- Zn<sub>2</sub>GaO<sub>3</sub>(NO<sub>3</sub>) [P-1]: r2SCAN+rVV10 volume 11 Å³ per atom
- molybdenum(III) oxide [R-3c]: r2SCAN+U net magnetic moment 0.0 μB per atom